DFT results

ZrRuN2 [R-3m] (+3.6% shear, axes [0001] and [1-100]) was studied in BLYP, where its theoretical E_g equals 0.21 eV.

Within PET-OMat-S (machine-learned potential), CuZnS2 [C2/m] is found to have an enthalpy of formation of -0.29 eV per atom.

A sheet of GaS (ε_biax = -1.2% in plane) was studied in DFT-PBE, where its ⟨d_NN⟩ equals 2.349 angstrom, its out-of-plane distance between the outermost atoms equals 4.672 angstrom, its minimum first-shell distance around S equals 2.349 angstrom and its distance from sulfur to the furthest atom in its first coordination sphere equals 2.349 angstrom.

NaAuTe [P6_3/mmc] (uniaxial [0001] strain of +1%, laterally clamped) was studied in B3LYP, where its theoretical direct gap E_g,dir equals 0.579 eV.